With r²SCAN+rVV10, we obtain for perovskite (BaTiO3)_8 containing 1 substitutional Zr at Ti positions (stress-free) (remark: not checked against measurements) a formation energy relative to 0.875 perovskite BaTiO3 + 0.125 perovskite BaZrO3 of 5.0 meV per formula unit.